First-principles data

* gas-phase dissociation YCl2(SMe) → YCl(SMe) + Cl: PBE0-D3(BJ)//ωB97X-D3(BJ) (remark: not checked against measurements) bond dissociation energy at 0 K 5.30 eV
* gas-phase dissociation ScHEt2 → ScEt2 + H: PBE0-D3(BJ)//ωB97X-D3(BJ) (remark: not checked against measurements) bond dissociation energy at 0 K 3.08 eV
* the gas-phase dissociation CF3OCH3 → CF3O + CH3, parent molecule: methyl trifluoromethyl ether: CCSD(T)//ωB97X-D3(BJ) (remark: not checked against measurements) bond dissociation energy at 0 K 4.12 eV
* gas-phase dissociation Ta(NtBu)F2 → Ta(NtBu)F + F: r²SCAN-D4//ωB97X-D3(BJ) (remark: not checked against measurements) bond dissociation energy at 0 K 6.75 eV
* the gas-phase dissociation GeMe2(OMe)2 → GeMe(OMe)2 + CH3: B2GP-PLYP-D3(BJ)//ωB97X-D3(BJ) (remark: not checked against measurements) bond dissociation energy at 0 K 3.41 eV
* fragmentation of MgBr into magnesium and bromine atoms in the vapor phase: PBE0-D3(BJ)//ωB97X-D3(BJ) (remark: not checked against measurements) bond dissociation energy at 0 K 2.73 eV
* the gas-phase dissociation AlPhCl2 → AlPhCl + Cl: ωB97M-V//ωB97X-D3(BJ) (remark: not checked against measurements) bond dissociation energy at 0 K 5.22 eV
* SOF + O channel of gas-phase SO₂F dissociation: PBE0-D3(BJ)//ωB97X-D3(BJ) (remark: not checked against measurements) bond dissociation energy at 0 K 3.68 eV